{"compound": "ordered Mg0.2Zn0.4Hg0.4Te", "space_group": "Cm, monoclinic", "method": "r2SCAN", "formation energy [eV/atom]": -0.5}
{"compound": "ordered Mg0.5Cd0.5Se0.5Te0.5", "space_group": "R3m, rhombohedral", "system": "+1% (10-10) biaxial strain", "method": "PBEsol", "remark": "without LO-TO splitting", "highest zone-center phonon [cm-1]": 242}